Simulation summary

* Ta3VCr8 [P-4m2]: PET-OMat-S (machine-learned potential) elastic constant C44 70.16 GPa, Poisson's ratio (Hill average) 0.370, longitudinal speed of sound in a polycrystal 5.613 km/s, transverse speed of sound in a polycrystal 2.546 km/s, elastic Debye temperature 358.5 K
* Ta2Nb [I4/mmm]: PET-MAD-S 1.6 (machine-learned potential) elastic constant C44 34.58 GPa, Poisson's ratio (Hill average) 0.396, longitudinal speed of sound in a polycrystal 3.422 km/s, transverse speed of sound in a polycrystal 1.419 km/s, elastic Debye temperature 181.7 K
* LiCdPSe4 [I-4]: PET-OMat-S (machine-learned potential) elastic constant C44 3.14 GPa, Poisson's ratio (Hill average) 0.396, longitudinal speed of sound in a polycrystal 2.603 km/s, transverse speed of sound in a polycrystal 1.082 km/s, elastic Debye temperature 119.6 K
* MoCuFeAl [P4mm]: SevenNet-0 (machine-learned potential) (remark: doubtful: it relaxed to a cell whose proportions differ from the given one's by over 8%) elastic constant C44 78.90 GPa, Poisson's ratio (Hill average) 0.375, longitudinal speed of sound in a polycrystal 5.694 km/s, transverse speed of sound in a polycrystal 2.546 km/s, elastic Debye temperature 367.1 K
* TiV2Ir [F-43m]: GGA-PBEsol elastic constant C44 74.22 GPa, Drude plasma energy (mean over directions) 5.018 eV, resistivity times mean free path, ρλ (mean over directions) 10.07 10⁻¹⁶ Ω m², Poisson's ratio (Hill average) 0.331, longitudinal speed of sound in a polycrystal 5.790 km/s, transverse speed of sound in a polycrystal 2.913 km/s
* MgPtIn [F-43m]: LDA elastic constant C44 24.22 GPa, Poisson's ratio (Hill average) 0.385, longitudinal speed of sound in a polycrystal 3.836 km/s, transverse speed of sound in a polycrystal 1.660 km/s, elastic Debye temperature 204.8 K
* CaRh3SnGe [P-6m2]: GGA-PBEsol elastic constant C44 75.17 GPa, Poisson's ratio (Hill average) 0.297, longitudinal speed of sound in a polycrystal 5.226 km/s, transverse speed of sound in a polycrystal 2.809 km/s, elastic Debye temperature 355.4 K
* BSi2As [I-42d]: PET-OMAD-S (machine-learned potential) elastic constant C44 95.24 GPa, Poisson's ratio (Hill average) 0.216, Vickers hardness (empirical estimate) 11.20 GPa, longitudinal speed of sound in a polycrystal 7.478 km/s, transverse speed of sound in a polycrystal 4.500 km/s, elastic Debye temperature 586.9 K
* InGa4P3As2 [R3m]: GFN1-xTB (tight binding) elastic constant C44 27.62 GPa, Poisson's ratio (Hill average) 0.290, Vickers hardness (empirical estimate) 4.867 GPa, longitudinal speed of sound in a polycrystal 4.914 km/s, transverse speed of sound in a polycrystal 2.672 km/s, elastic Debye temperature 310.2 K
* CoGeSi [F-43m]: GGA-PBEsol elastic constant C44 60.52 GPa, Drude plasma energy (mean over directions) 6.175 eV, resistivity times mean free path, ρλ (mean over directions) 8.724 10⁻¹⁶ Ω m², Poisson's ratio (Hill average) 0.350, longitudinal speed of sound in a polycrystal 5.863 km/s, transverse speed of sound in a polycrystal 2.816 km/s
* NbTiN [P31m]: MACE-MPA-0 (machine-learned potential) elastic constant C44 86.10 GPa, Poisson's ratio (Hill average) 0.319, longitudinal speed of sound in a polycrystal 7.473 km/s, transverse speed of sound in a polycrystal 3.852 km/s, elastic Debye temperature 545.3 K
* KRhS2 [P-3m1]: PET-OMAD-S (machine-learned potential) elastic constant C44 30.05 GPa, Poisson's ratio (Hill average) 0.282, longitudinal speed of sound in a polycrystal 5.212 km/s, transverse speed of sound in a polycrystal 2.872 km/s, elastic Debye temperature 352.6 K
* InGa3Al4P8 [R3m]: PET-OMat-S (machine-learned potential) elastic constant C44 39.96 GPa, Poisson's ratio (Hill average) 0.253, Vickers hardness (empirical estimate) 6.805 GPa, longitudinal speed of sound in a polycrystal 6.448 km/s, transverse speed of sound in a polycrystal 3.708 km/s, elastic Debye temperature 440.8 K
* InGa2Al2Sb5 [R3m]: GGA-PBEsol elastic constant C44 24.37 GPa, Poisson's ratio (Hill average) 0.271, Vickers hardness (empirical estimate) 4.072 GPa, longitudinal speed of sound in a polycrystal 4.111 km/s, transverse speed of sound in a polycrystal 2.304 km/s, elastic Debye temperature 245.8 K
* Ba4LiZn3Ge4 [I-42m]: PET-OMat-S (machine-learned potential) elastic constant C44 15.37 GPa, Poisson's ratio (Hill average) 0.230, longitudinal speed of sound in a polycrystal 3.285 km/s, transverse speed of sound in a polycrystal 1.945 km/s, elastic Debye temperature 212.7 K
* Ti6CuTe2 [P-62m]: GGA-PBEsol elastic constant C44 65.70 GPa, Poisson's ratio (Hill average) 0.288, longitudinal speed of sound in a polycrystal 5.718 km/s, transverse speed of sound in a polycrystal 3.122 km/s, elastic Debye temperature 402.1 K
* Co2FeGa [P4/mmm]: PET-OMat-S (machine-learned potential) elastic constant C44 123.7 GPa, Poisson's ratio (Hill average) 0.301, longitudinal speed of sound in a polycrystal 5.780 km/s, transverse speed of sound in a polycrystal 3.084 km/s, elastic Debye temperature 451.2 K
* Rb2CuF5 [P4/mmm]: SevenNet-l3i5 (machine-learned potential) (remark: not the ground state) elastic constant C44 10.53 GPa, Poisson's ratio (Hill average) 0.274, longitudinal speed of sound in a polycrystal 3.173 km/s, transverse speed of sound in a polycrystal 1.770 km/s, elastic Debye temperature 219.5 K
* Al4P2AsSb [P-42m]: GFN1-xTB (tight binding) elastic constant C44 14.09 GPa, Poisson's ratio (Hill average) 0.352, Vickers hardness (empirical estimate) 2.877 GPa, longitudinal speed of sound in a polycrystal 4.936 km/s, transverse speed of sound in a polycrystal 2.357 km/s, elastic Debye temperature 280.9 K
* CsRb2Na3Bi2 [R-3m]: MACE-MPA-0 (machine-learned potential) elastic constant C44 7.50 GPa, Poisson's ratio (Hill average) 0.310, longitudinal speed of sound in a polycrystal 2.318 km/s, transverse speed of sound in a polycrystal 1.215 km/s, elastic Debye temperature 112.6 K
* PdCuIn4 [P4/mmm]: GGA-PBEsol elastic constant C44 31.36 GPa, Drude plasma energy (mean over directions) 7.295 eV, Drude plasma energy (in the basal plane) 7.450 eV, Drude plasma energy (along c) 6.975 eV, resistivity times mean free path, ρλ (mean over directions) 10.72 10⁻¹⁶ Ω m², resistivity times mean free path, ρλ (in the basal plane) 10.32 10⁻¹⁶ Ω m²
* NiNbP2 [P63/mmc]: SevenNet-l3i5 (machine-learned potential) elastic constant C44 129.5 GPa, Poisson's ratio (Hill average) 0.313, longitudinal speed of sound in a polycrystal 7.325 km/s, transverse speed of sound in a polycrystal 3.820 km/s, elastic Debye temperature 526.1 K
* Ca3PBr3 [Pm-3m]: PBEsol+D3(BJ)-ATM elastic constant C44 18.92 GPa, Poisson's ratio (Hill average) 0.236, longitudinal speed of sound in a polycrystal 4.838 km/s, transverse speed of sound in a polycrystal 2.843 km/s, elastic Debye temperature 313.3 K
* Hf2Zr3Rh [R-3m]: SevenNet-l3i5 (machine-learned potential) elastic constant C44 16.75 GPa, Poisson's ratio (Hill average) 0.418, longitudinal speed of sound in a polycrystal 3.869 km/s, transverse speed of sound in a polycrystal 1.450 km/s, elastic Debye temperature 176.1 K
* RbK4AuSb2 [R-3m]: SevenNet-0+D3(BJ) (machine-learned potential) elastic constant C44 4.15 GPa, Poisson's ratio (Hill average) 0.319
* ScInS2 [R3m]: PET-OMAD-S (machine-learned potential) elastic constant C44 21.99 GPa, Poisson's ratio (Hill average) 0.270, longitudinal speed of sound in a polycrystal 4.485 km/s, transverse speed of sound in a polycrystal 2.517 km/s, elastic Debye temperature 299.8 K
* YRuRhAs2 [I-4m2]: PET-MAD-S 1.6 (machine-learned potential) elastic constant C44 19.86 GPa, Poisson's ratio (Hill average) 0.359, longitudinal speed of sound in a polycrystal 4.603 km/s, transverse speed of sound in a polycrystal 2.160 km/s, elastic Debye temperature 278.6 K
* Au2CdSiTe4 [I-42m]: N12 elastic constant C44 25.20 GPa, highest zone-centre vibration of the computed cell 336.2 cm⁻¹, Poisson's ratio (Hill average) 0.346, longitudinal speed of sound in a polycrystal 3.218 km/s, transverse speed of sound in a polycrystal 1.561 km/s, elastic Debye temperature 167.3 K
* In4NP2As [P3m1]: PET-MAD-S 1.6 (machine-learned potential) elastic constant C44 26.10 GPa, Poisson's ratio (Hill average) 0.313, Vickers hardness (empirical estimate) 4.591 GPa, longitudinal speed of sound in a polycrystal 4.564 km/s, transverse speed of sound in a polycrystal 2.379 km/s, elastic Debye temperature 276.4 K
* BaCuIn [P-6m2]: PET-MAD-S 1.6 (machine-learned potential) elastic constant C44 16.98 GPa, Poisson's ratio (Hill average) 0.396, longitudinal speed of sound in a polycrystal 2.890 km/s, transverse speed of sound in a polycrystal 1.197 km/s, elastic Debye temperature 129.7 K
* Sr2AgAl [P4/mmm]: MACE-MPA-0 (machine-learned potential) elastic constant C44 22.18 GPa, Poisson's ratio (Hill average) 0.228, longitudinal speed of sound in a polycrystal 3.481 km/s, transverse speed of sound in a polycrystal 2.067 km/s, elastic Debye temperature 217.3 K
* Y2Sc2CSn2 [I4/mmm]: GGA-PBEsol elastic constant C44 32.11 GPa, Poisson's ratio (Hill average) 0.234, longitudinal speed of sound in a polycrystal 5.258 km/s, transverse speed of sound in a polycrystal 3.099 km/s, elastic Debye temperature 363.1 K